compound	system	functional	remark	result
interstitial F at the metastable form of the coincidence interface of Al-terminated θ-CuAl2(001) with N-terminated WC-type TaN(0001)	interfacial solute density of one atom per 1.08 nm², 3:15 surface cells in coincidence at 15°, TaN side strained by 0.1% and -3.7%	RPBE	not checked against measurements; an idealized interface, with no sites tried inside the TaN; the clean interface may be only metastable; a lower structure may exist	lowest segregation energy relative to an interstitial site in bulk CuAl2 (negative = favored) -0.83 eV
interstitial F at the (211) twin boundary in θ-CuAl2	lowest-energy interstitial site, one solute atom per 0.74 nm²	r²SCAN	not checked against measurements	ΔE for moving the solute from an interstitial site in bulk CuAl2 to the segregation site (negative = downhill) -0.47 eV